Simulation summary

Q: What does r²SCAN+rVV10 give for a free-standing (010) film of 6 cation layers cut from polar orthorhombic (Pca21) Hf0.5Zr0.5O2 (polar axis c, Hf and Zr in alternate planes, with 2 H2O taken up on each face per 27 Å² cell) (remark: not checked against measurements)?
A: The energy with respect to the bulk monoclinic (P21/c) phase and isolated H2O at 0 K is 12.5 meV per cation and the bulk energy of the parent phase with respect to monoclinic P21/c bulk is 38.7 meV per cation.

Task: estimate the LDA on r²SCAN+rVV10 geometries result for a polar o-phase (Pca21) ZrO2 (100) film with 6 layers of metal ions and vacuum on both sides (bulk P along [001], H2O surface density of 4 per 26 Å² on each of the two faces) (remark: not checked against measurements).
Answer: energy with respect to the bulk monoclinic (P21/c) phase and isolated H2O at 0 K -435.7 meV per cation and bulk energy of the parent phase with respect to monoclinic P21/c bulk 40.1 meV per cation

Q: What does PBEsol on r²SCAN+rVV10 geometries give for a free-standing (111) film of 5 cation layers cut from monoclinic (P21/c) HfO2 (with 5 H2O taken up on each face per 49 Å² cell) (remark: not checked against measurements)?
A: The energy with respect to the bulk monoclinic (P21/c) phase and isolated H2O at 0 K is -163.2 meV per cation.